{"formula": "RbTi2Br9", "sg": "P2/c", "case": "Ga on Ti's site, in equilibrium with the phases into which the crystal would decompose", "xc": "r2SCAN+rVV10 with HSE06 band edges", "formation energy E_f of the defect with charge +1 for a Fermi level at the top of the valence band [eV]": 2.93, "formation energy E_f of the defect with charge 0 for a Fermi level at the top of the valence band [eV]": 2.05, "formation energy E_f of the defect with charge -1 for a Fermi level at the top of the valence band [eV]": 3.05}
{"formula": "Bi₄GeTe₇", "sg": "P3̄m1, #164", "case": "(0001) surface, outermost layer Te, subsurface Bi, Te and Bi and, on the other side, outermost layer Te, subsurface Bi, Te and Ge", "xc": "r2SCAN+rVV10", "avg. surface energy γ_s [J m-2]": 0.15, "work of cleavage [meV Å⁻²]": 19.1, "isotropic part of the mean tensile surface stress [N/m]": 0.2}
{"formula": "benitoite-type BaSnSi₃O₉", "case": "neutral V_Si defect, Si-rich", "xc": "DFT-r2SCAN", "E_form [eV]": 13.39}
{"formula": "Ti₂Te₃", "sg": "P2₁/m, #11", "case": "(100) surface, outermost layer Te, subsurface Ti", "xc": "r2SCAN+rVV10", "directionally averaged tensile surface stress [N/m]": 0.1}
{"formula": "CuGaTe1.5Se0.5", "sg": "I-42d", "case": "random alloy", "xc": "DFT-HSE06", "calculated band gap in the presence of spin-orbit coupling [eV]": 1.05, "calculated bandgap bowing coefficient b [eV]": 1.10}
{"formula": "CaZnOS", "sg": "P6₃mc, #186", "case": "V_S defect, in the growth that favours it most", "xc": "r2SCAN with HSE06 band edges", "formation energy E_f of the defect with charge +2 for a Fermi level at the top of the valence band [eV]": -1.64, "formation energy E_f of the defect with charge +1 for a Fermi level at the top of the valence band [eV]": 0.29, "formation energy E_f of the defect with charge 0 for a Fermi level at the top of the valence band [eV]": 1.64, "formation energy E_f of the defect with charge -1 for a Fermi level at the top of the valence band [eV]": 5.10, "formation energy E_f of the defect with charge -2 for a Fermi level at the top of the valence band [eV]": 9.01}
{"formula": "MgZn₇O₈", "sg": "Cm, #8", "case": "Zn_Mg defect, in the growth that favours it most", "xc": "r2SCAN with HSE06 band edges", "formation energy E_f of the defect with charge 0 for a Fermi level at the top of the valence band [eV]": -0.10}
{"formula": "Hf₂N₂S", "sg": "Immm, #71", "case": "(101) surface, outermost layer Hf, subsurface N, from the bulk band edges", "xc": "DFT-r2SCAN", "E_vac − E_VBM [eV]": 4.07}
{"formula": "SrAl2GeO6", "sg": "C2/c", "case": "Ga on Ge's site", "xc": "r2SCAN with HSE06 band edges", "remark": "further charges may be stable", "no. of unpaired electrons for defect charge 0": 1, "no. of unpaired electrons for defect charge -1": 0.00}
{"formula": "orthorhombic HgO", "case": "(021) surface, outermost layer O, subsurface 2 Hg, from the bulk band edges", "xc": "DFT-HSE06", "E_vac − E_VBM [eV]": 6.76}
{"formula": "Sc₇Te", "sg": "Cmcm, #63", "case": "(010) surface, outermost layer 2 Sc, subsurface Sc", "xc": "DFT-r2SCAN", "surface formation energy [J m-2]": 1.17}
{"formula": "Yb₃Cu₄Ge₄", "sg": "Immm, #71", "case": "(121) surface, outermost layer Cu, subsurface Ge", "xc": "DFT-r2SCAN", "site-projected magnetic moment of the outermost Yb atoms [Bohr magnetons]": 0.19}
{"formula": "ZnAl2Te4", "sg": "I-4", "case": "Al vacancy, site 2b at 0 0 0.5, in the growth that favours it most", "xc": "r2SCAN+rVV10 with HSE06 band edges", "remark": "further charges may be stable", "formation energy E_f of the defect with charge -3 for a Fermi level at the top of the valence band [eV]": 5.52}
{"formula": "zinc-blende InP", "sg": "F-43m", "case": "C on P's site next to Mg on In's site", "xc": "DFT-r2SCAN", "remark": "the host may rearrange around C_P–Mg_In(+2)", "metastable (2+/+) defect level above the top of the valence band [eV]": -0.09}
{"formula": "Mg₂GeSe₄", "sg": "I4̄2m, #121", "xc": "r2SCAN+rVV10", "energy of exfoliation [meV Å⁻²]": 18.5, "exfoliation energy E_exf [meV/atom]": 109, "IE (monolayer) [eV]": 6.45, "monolayer electron affinity χ [eV]": 3.62}
{"formula": "Sr₅(PO₄)₃F", "sg": "P6₃/m, #176", "case": "(101̄0) surface, outermost layer Sr, subsurface O, from the bulk band edges", "xc": "DFT-r2SCAN", "E_vac − E_VBM [eV]": 6.05}